Simulation summary

MoC (P-6m2, no. 187), Bi diffusion via vacancies, on C's site, paired with a vacancy of C | r2SCAN | net atomic charge of Bi from Bader analysis, lowest-energy state: -0.15 e | magnetic moment of Bi in the lowest-energy state: 0 Bohr magnetons | relaxation volume in the lowest-energy state: 22.5 Å^3 | shortest Bi-Mo distance in the lowest-energy state: 2.46 Å | shortest Bi-C distance in the lowest-energy state: 2.98 Å
zinc-blende SiGe (F-43m), P on Ge's site next to a vacancy of Si, an ordered alloy, net spin 0 μB at charge +1 and 1 μB at charge 0 | HSE06 (remark: such energies were too low in their lab check) | vertical photoluminescence energy for electron capture at charge +1: 0.83 eV | vertical photoionisation energy for hole release from charge state +1: 0.26 eV
cubic Y2O3 (Ia-3), Cl on O's site, net spin 1 μB at charge 0 and 2 μB at charge -1 | r2SCAN (remark: such energies were too low in their lab check) | vertical optical transition energy for electron ionization at q = -1: 1.47 eV
SiO2 (amorphous, free surface OH: 1.4 nm⁻²), etch step (*O)Si(OH)3 + H2O(g) → *OH + Si(OH)4(g) (H2O breaking the last Si-O back bond; once the site has reacted with 2 H2O), at the Si that starts bonded to O at 1.61, O at 1.63, O at 1.63 and O at 1.63 Å, whose 1.63 Å bond breaks, 1.45 nm² cell | HSE06-D3(BJ)//r²SCAN+rVV10 with a CCSD(T) cluster correction (remark: r2SCAN+rVV10 missed its lab check on barriers; one patch of a glass that a learned potential made; one site of one small amorphous model; the reference surface relaxed to a lower form; the surface is metastable, as it has a lower form) | activation barrier relative to the adsorbed reactants: 1.72 eV | relative TS energy (separated reactants = 0): 1.07 eV | transition-state energy relative to the adsorbed products: 1.21 eV | ΔE_overall (maximum of later-state minus earlier-state energy, incl. desorption): 1.72 eV
a-InGaO (In:Ga = 1:5), O atom (neighbours Ga at 1.88 Å (which has 4 O), Ga at 1.91 Å (5 O), Ga at 2.07 Å (5 O)), defect-free, quenched sample 3, 1 eV broadening, energy scale calibrated to ZnO's measured peak | r²SCAN with half a core hole (remark: not checked against measurements; a learned potential made the glass) | O K-edge XAS peak cross-section (1st of 3 peaks): 1.34 Mb | absolute height of the 2nd of 3 peaks in the oxygen K-edge absorption spectrum: 1.01 Mb | absolute height of the 3rd of 3 oxygen K-edge absorption peaks: 0.50 Mb
the reaction ScI3* → ScI2* + I* on Al/Sc-terminated Al3Sc(111) precovered with 3.4 CH3CH(CH2)CH3 per nm², 1.16 nm² cell | harmonic transition-state theory on rev-vdW-DF2 (remark: this method missed its lab check on clean surfaces' barriers; the barrier may be too high, as the path starts above the reactants' lowest state; the saddle has no imaginary mode on a rigid slab; the layer rearranges into a higher form than its reference, and a lower one may exist; any barrier to entering the layer is left out; may be too fast, as any rise to the separated fragments isn't counted) | log10 of the reactive sticking coefficient at 300 °C, neglecting site blocking by the layer: -0.4
C on an inner site of N in free-standing monolayer MoSi2N4 | HSE06 (remark: a shallow level, mostly set by the cell's size; depends on the cell's size; such values missed their lab check) | (0/−) thermodynamic transition level above the valence band edge: 0.50 eV | (0/−) thermodynamic transition level below the conduction band edge: 1.78 eV | absolute (0/-1) transition level (vacuum level = 0): -5.29 eV
gas-phase dissociative ionization e⁻ + YH(tBu)2 → Y(tBu)2 + H⁺ + 2 e⁻ | r²SCAN-D4//ωB97X-D3(BJ) (remark: not checked against measurements) | thermochemical onset at 0 K: 16.54 eV
aqueous conversion of [Co(C2H8N2)3]²⁺ (octahedral, quartet, ligand bound by 6 amine N) to [Co(C2H8N2)3]²⁺ (octahedral, doublet, ligand bound by 6 amine N), ligand, in any protonation state: ethylenediamine | PBE0-D3(BJ)/SMD//B3LYP-D4 with no outer waters (remark: not checked against measurements) | standard Gibbs energy change (ΔG°, 25 °C): 44.0 kJ/mol
Ge(100)-(2×1):H,SH (one of each per dimer, SH at the same end of every dimer in a row), band of the Ge-S stretch of S bonded to Ge and Hf (mixed with the Hf-S stretch of S bonded to Ge and Hf; one mode per cell) at the reacting site after the step S-H* + Hf(NMe2)4 → S-Hf(NMe2)3* + HNMe2, 1.3 nm² cell | PBEsol (remark: not checked against measurements; the product may have lower forms) | IR intensity per cell with the field normal to the surface: 36 km/mol
non-crystalline In–Ga–Zn oxide with [In]:[Ga]:[Zn] = 1:3:2, O atom (bonded to 1 In, 1 Ga and 1 Zn; 3.56 Å from the defect) at an O vacancy (charge 0; the missing O was bonded to 2 Ga and 1 Zn; nearest metals Ga at 1.7 Å, Ga at 1.7 Å, Zn at 2.8 Å, Ga at 3.2 Å and Ga at 3.3 Å) | HSE06 on r²SCAN geometries (remark: such values missed their lab check; a learned potential made the glass) | ¹⁷O QCC (C_Q): 4.96 MHz
α-AlF3(01-12) with one extra AlF3 formula unit, reaction Al(OiPr)* + F* + iPrOH(g) → Al(OiPr)2* + HF(g) at the added Al atom (originally bonded to 5 F), 1.92 nm² cell | rev-vdW-DF2//r²SCAN+rVV10 (remark: not checked against measurements) | reaction energy of ligand uptake: -0.08 eV
ligand-exchange pathway from SiBr4 + TiCl4 to SiBr3Cl + TiBrCl3 in the gas phase | ωB97M-V//ωB97X-D3(BJ) | Eckart tunneling coefficient of the highest-lying transition state at 100 °C: 1 | Eckart tunneling coefficient of the highest-lying transition state at 200 °C: 1 | Eckart tunneling coefficient of the highest-lying transition state at 300 °C: 1 | Eckart tunneling coefficient of the highest-lying transition state at 400 °C: 1
ordered Ga0.25Al0.75P (P-43m, no. 215), Cr substitutional on Ga, an ordered alloy | HSE06 (remark: this method missed its lab check on levels) | E_ZPL (hole capture, initial charge -1): 1.25 eV | reorganisation energy λ for hole capture by a centre of charge -1: 0.22 eV | mean phonon energy ħω for hole capture at q = -1: 40 meV | lower bound on the Huang–Rhys factor S for hole capture in charge state -1: 5.5 | classical activation energy for non-radiative capture of a hole by the defect with charge -1: 1.22 eV | emission peak energy for radiative hole capture in charge state -1: 1.03 eV
C on Si's site with added H near the interface of nitrided SiO2 on 4H-SiC(11-20), 0.9 Å into the 4H-SiC from interface 1 | HSE06 (remark: one site in one model; shallow levels aren't counted; the passivant doesn't stay bonded at the defect) | stable charge state at the VBM of 4H-SiC: 1 e | stable charge state at the CBM of 4H-SiC: -1 e
non-crystalline In–Ga–Zn oxide with [In]:[Ga]:[Zn] = 2:3:1, Ga atom (bonded to 4 O; to 5 O without the defect; 2.68 Å from the defect) at interstitial H (charge +1; as a hydroxyl; nearest metals Ga at 2.4 Å, Ga at 2.7 Å, Ga at 2.7 Å, Ga at 3.4 Å and In at 3.5 Å) | r2SCAN (remark: such values missed their lab check; a learned potential made the glass) | C_Q(⁷¹Ga): 23.0 MHz | quadrupolar asymmetry parameter η_Q: 0.60
freestanding Hf0.5Zr0.5O2 membrane with (101) faces and 16 cation layers, derived from the polar oIII polymorph (Pca2_1), polar axis c, Hf and Zr in alternate planes, bare | one-shot HSE06 on r²SCAN+rVV10 orbitals and geometries (remark: not checked against measurements; it may have no barrier to the lower form; only metastable; the k-mesh can miss a band edge) | E_ea relative to the bulk conduction-band edge (positively polarised face): -0.60 eV | bulk-referenced electron affinity (negative polarization face): 3.40 eV
amorphous In-Ga-Zn oxide (In:Ga:Zn = 5:1:3), O atom (bonded to 2 In and 2 Zn; 3.07 Å from the defect) at two interstitial H from a split H2 (charge 0; as one H on metal and a hydroxyl; the metals nearest to either H are Zn at 1.7 Å, Zn at 2.0 Å, In at 2.5 Å, In at 2.6 Å and In at 2.6 Å) | HSE06 on r²SCAN geometries (remark: such values missed their lab check; a learned potential made the glass) | ¹⁷O QCC (C_Q): 3.35 MHz
freestanding ZrO2 membrane with (010) faces and 6 cation layers, derived from the antipolar orthorhombic Pbca polymorph, indexed on a 10.1 × 5.3 × 5.1 Å cell, at +1.5% biaxial strain, bare | one-shot HSE06 on r²SCAN+rVV10 orbitals and geometries (remark: not checked against measurements; it may have no barrier to the lower form; only metastable) | E_surf (mean of both faces, relative to the equally strained crystal): 1.41 J/m² | total energy referenced to the zero-strain bulk monoclinic phase (space group P21/c): 461.5 meV per cation
SiH3Cl* dissociation to SiH2Cl* + H* on the Ni/Si termination of NiSi(111), Cp-precovered at 1.9 nm⁻², 1.54 nm² cell | RPBE//rev-vdW-DF2 (remark: the surface itself rearranges; it binds differently on the clean surface; the clean surface's cell may differ in width; the clean surface's value is doubtful) | transition-state energy relative to that on the clean surface, both referenced to the gas phase: -0.08 eV
wurtzite ZnO with S on 8.33% of the anion sites, stress-free, Zn48O44S4 cell, single domain | r²SCAN+rVV10 | electronic (clamped-ion) part of the piezoelectric coefficient e33: -0.66 C m⁻² | internal-strain contribution to the piezoelectric constant e33: 1.91 C m⁻² | unrelaxed-ion elastic constant C33: 301 GPa
2H-AlN, Os substitutional on Al, charge 0, spin 1/2, about Cs symmetry, nucleus: Al with 4 N at 1.89 to 1.92 Å, 3.3 Å from the atom with the most spin, mean of 2 alike | r²SCAN on HSE06 geometries | ²⁷Al quadrupolar coupling constant: 3.26 MHz | spin-up minus spin-down electron count in the atom's Voronoi cell: 0.003 electrons
gas-phase reaction W(CO)5(NH3) → W(CO)5 + NH3 | a collision-limit estimate on ωB97M-V//PBE0-D3(BJ) (remark: not checked against measurements) | upper limit of log10 k∞ (k∞ in s⁻¹) at 200 °C: 2.2 | upper limit of log10 k∞ (k∞ in s⁻¹) at 300 °C: 4.8 | upper limit of log10 k∞ (k∞ in s⁻¹) at 400 °C: 6.6
•N=Si2 center near the interface of Si3N4 on Si(001), 1.6 Å into the amorphous Si3N4 from interface 1, total charge +1, reaction: N-H → bare N + H in a nearby bond | HSE06 + transition-state theory with a kT/h prefactor (remark: one path at one site in one model; the bonds that change differ from those named; the products have a lower arrangement; a carrier stays in the bands, so the reacting atoms have another charge; not checked against measurements) | log10 of the backward rate constant in s⁻¹, including ZPE correction, at 125 °C: 6.4 | log10 of the backward rate constant in s⁻¹, including ZPE correction, at 400 °C: 9.3